Calculated properties

[LDA] ordered Mg0.4Cd0.2Hg0.4Te in I-4m2, +3% equibiaxial strain in (110), other strain components zero: mean electron effective mass = 0.04 electron masses
[mBJ] SnO2 in P6222: mean electron effective mass = 0.48 electron masses [experiment: SnO2 (P42/mnm): electron mass 0.3 m_e (density-of-states)]
[PBE] Pb2SnTiO6 in Pmm2: mean electron effective mass = 0.83 electron masses
[PBE] Al2GeSiO7 in Cm, +1% biaxial strain in the (001) plane: mean electron effective mass = 0.44 electron masses
[GFN1-xTB (tight binding)] ordered Zr0.25Ti0.75O2 in C222 (remark: doubtful): mean electron effective mass = 1.25 electron masses
[PBEsol] CdZnTiSe4 in I-4, ε_biax = -1.5% in the (001) plane (remark: doubtful): mean electron effective mass = 0.94 electron masses
[PBE+U] GeHfO4 in F-43m: mean electron effective mass = 0.74 electron masses
[MS2] Sc2GaAlO6 in R3: mean electron effective mass = 2.43 electron masses
[PBEsol] hexagonal Gd2O3 in P-3m1, +1% biaxial strain in the (0001) plane (remark: doubtful): mean electron effective mass = 3.07 electron masses
[r2SCAN] YAlO3 in Cm: mean electron effective mass = 0.79 electron masses
[PBEsol] Sn2GeSiN4 in Cm: mean electron effective mass = 0.29 electron masses
[GLLB-SC] PbZrO2Se in P4mm, +2% biaxial strain in the (100) plane, other dimensions held: mean electron effective mass = 0.55 electron masses